Computed values

Formula & System & Theory & Remark & Result \\
\hline
As_Ga near the HfO$_{2}$/GaAs(110) interface & depth 1.1 Å into GaAs from interface 2 (bottom GaAs(110)/HfO$_{2}$ interface), bonded to 3 As and 1 O & HSE06 & one site in one model; includes a wider rearrangement of the stack; the defect moves or rebonds away from this site; not converged with the cell's size; this method missed its lab check & E$_{t}$ − E$_{v}$ (0/-2), GaAs 0.90 eV; E$_{C}$ − E$_{t}$ (0/-2, GaAs) 0.35 eV; thermodynamic transition level ε(0/-2) relative to the valence band maximum of amorphous HfO$_{2}$ 4.01 eV; E$_{C}$ − E$_{t}$ (0/-2, a-HfO$_{2}$) 1.55 eV \\
an As vacancy near the interface of pseudomorphic Al0.25Ga0.75As on GaAs(001) & 6.4 Å into the GaAs from interface 1, at a site bonded to 4 Ga & HSE06 & one site in one model; this method missed its lab check & E$_{t}$ − E$_{v}$ (+1/-1), GaAs 0.67 eV; E$_{C}$ − E$_{t}$ (+1/-1, GaAs) 0.57 eV; E$_{t}$ − E$_{v}$ (+1/-1), Al$_{0.25}$Ga$_{0.75}$As 0.81 eV; E$_{C}$ − E$_{t}$ (+1/-1, Al$_{0.25}$Ga$_{0.75}$As) 0.76 eV \\
an As vacancy near the interface of Al2O3 on As-terminated GaAs(001) & 6.5 Å into the GaAs from interface 1, the upper As-terminated (001) face of GaAs against Al2O3, at a site bonded to 4 Ga & r2SCAN & one site in one model; one charge is only metastable; the same calculation in HSE06 missed its lab check & E$_{t}$ − E$_{v}$ (+3/+2), GaAs -0.17 eV; E$_{t}$ − E$_{v}$ (+3/+1), GaAs -0.35 eV; E$_{t}$ − E$_{v}$ (+2/+1), GaAs -0.54 eV \\
P vacancy point defect near the junction of GaAs(001) and In$_{0.5}$Ga$_{0.5}$P lattice-coherent with it in the plane & depth in In$_{0.5}$Ga$_{0.5}$P = 3.5 Å relative to interface 1, first-shell neighbours 2×Ga, 2×In & r2SCAN & one site in one model; the same calculation in HSE06 missed its lab check & E$_{t}$ − E$_{v}$ (+1/0), GaAs 0.55 eV; E$_{t}$ − E$_{v}$ (0/-1), GaAs 0.62 eV \\